Calculated properties

formula; space group; case; functional; remark; result
Cd2CoBiO6; Cmc21; -; r²SCAN; -; maximum local spin moment 2.900 Bohr magnetons
arsenic tritelluride; -; 2D slab, -0.8% in-plane biaxial strain; GGA-PBEsol; -; lowest q = 0 optical phonon frequency ν_opt (minus sign if imaginary) 38.07 cm-1
Zn8Se2Te3S3; Pm, monoclinic; -; GGA-PBEsol; doubtful: it includes the strain energy of another functional's geometry; ΔEf -0.6 eV atom⁻¹
Sn5Si3; P3m1; -; LAK; -; mean density of states in a window of roughly ±0.2 eV centred on EF 0.115 states/eV per atom